crystal & symmetry & system & theory & remark & isotropic hyperfine constant a(²⁹Si) [MHz] & ²⁹Si anisotropic hyperfine parameter b (with A∥ = a + 2b) [MHz] \\
\hline
Si & - & (Au$_{Si}$ + Al$_{Si}$) complex, charge -1, spin 1/2, about Cs symmetry, nucleus: Si with 3 Si at 2.32 to 2.37 Å and 1 Au at 2.40 Å, with the most spin, mean of 2 alike & DD-PBE0 on HSE06 geometries & the isotropic part lacks core polarization & -77.0 & -20.3 \\
α-quartz SiO$_2$ & P3$_2$21, trigonal & (N$_{O}$ + N$_{O}$) complex, charge +1, spin 1/2, about C1 symmetry, nucleus: Si with 3 O at 1.58 to 1.61 Å and 1 N at 1.81 Å, 1.81 Å from the atom with the most spin & r²SCAN on HSE06 geometries & the isotropic part lacks core polarization & 14.6 & -0.64 \\
4H-SiC & - & (O$_{i}$ + Va$_{Si}$) complex, 4H polytype, charge +1, spin 1/2, on the hexagonal site of Si, about Cs symmetry, nucleus: Si with 4 C at 1.88 to 1.89 Å, 4.59 Å from the atom with the most spin & PBEsol on HSE06 geometries & a lower, rearranged state exists; the isotropic part lacks core polarization & -5.74 & -1.38 \\
β-Si$_3$N$_4$ & P6$_3$/m, hexagonal & point defect Fe$_{i}$, charge -2, spin 1, about Cs symmetry, nucleus: Si with 4 N at 1.80 to 1.82 Å and 1 Fe at 2.42 Å, 2.42 Å from the atom with the most spin & HSE06 hybrid DFT & the isotropic part lacks core polarization & 52.1 & 2.81 \\